Within DFT-PBEsol, a 5-atom Al cluster on hydroxylated α-Al2O3(0001), with 15.3 bridging OH per nm² (no chemical reaction with the support) (remark: the same calculation in r2SCAN+rVV10 missed its lab check; may include a change of the surface itself; rests on an intact structure that is metastable against reacting with the surface) is found to have an energy of the heaped or upright form less the flat-lying form of -1.05 eV.